Simulation summary

| compound | space group | method | reciprocal of the direction-averaged inverse hole effective mass [m0] |
|---|---|---|---|
| Fr2SnI4 | I4/mmm | r²SCAN+rVV10 | 0.150 |